{"compound": "C-type Y2O3", "system": "bismuth on the yttrium site, charge 0, on the Y site with 6 O at 2.28 Å, atom: Y with 6 O at 2.28 to 2.29 Å, 5.3 Å from the defect", "method": "HSE06 ΔSCF on r2SCAN geometries", "remark": "such values missed their lab check, which had only other elements", "Y 3d BE shift referenced to the same crystallographic site in the pristine host [eV]": -0.03, "Y 3d core-level binding energy shift relative to the average over Y sites in the perfect crystal [eV]": 0.05}
{"compound": "HfZrO4", "space_group": "Pc", "system": "yttrium-aluminum pair (Y_{Zr}–Al_{Hf}), polar orthorhombic phase, Hf and Zr in alternate (001) planes, charge -2, atom: Y with 8 O at 2.13 to 3.04 Å, part of the defect", "method": "r2SCAN ΔSCF", "remark": "such values missed their lab check, which had only other elements", "Y 3d core-level shift with respect to Y_Hf in the -1 charge state [eV]": -0.03, "initial-state contribution to the Y 3d core-level shift relative to substitutional Y on the Hf site in charge state -1 [eV]": -0.04, "Y 3d XPS shift due to final-state effects (referenced to yttrium substituting for hafnium in the -1 charge state) [eV]": 0.01}
{"compound": "alpha-SnO", "space_group": "P4/nmm", "system": "Y on Sn's site next to Y on Sn's site, charge 0, atom: Y with 5 O at 2.17 to 2.28 Å, part of the defect", "method": "PBEsol ΔSCF on r2SCAN geometries", "remark": "such values missed their lab check, which had only other elements; less sure, as charge may have moved towards the hole", "Y 3d core-level shift with respect to Y_Sn in the +1 charge state [eV]": -0.54}